First-principles data

formula & symmetry & case & method & result \\
\hline
SnIrSe & P21/c, no. 14 & temperature: 300 & self-consistent phonons (a learned potential corrected by r2SCAN, on DFT's structure as the potential relaxed it when warm) & static ω_min in the supercell (SCPH, r2SCAN-corrected ML potential, T = 300 K) 46 cm^-1; static ω of the softest cell-doubling phonon (T = 300 K, SCPH, r²SCAN-corrected ML potential) 53 cm^-1; static frequency of the lowest Γ-point optical phonon at 300 K from SCPH with an r2SCAN-corrected potential 79 cm^-1; anharmonicity score σ^A at 300 K from SCPH using an r2SCAN-corrected MLIP 0.16; volume at 300 K from SCPH with an r2SCAN-corrected machine-learned potential 20.52 Å³ per atom; F_vib(300 K, SCPH, r2SCAN-corrected MLIP) -22.3 meV per atom \\
Hf3Hg2B4 & P-3m1 & - & r2SCAN+rVV10 & net magnetization 0.00 Bohr magnetons per atom \\
Ti2VAlC2 & P63/mmc, no. 194 & - & r2SCAN meta-GGA & calculated band-gap energy 0.00 eV \\
LiPdBeAl & F-43m & - & PBEsol with the coupling to phonons & Sommerfeld coefficient 4.03 mJ/(mol K²) \\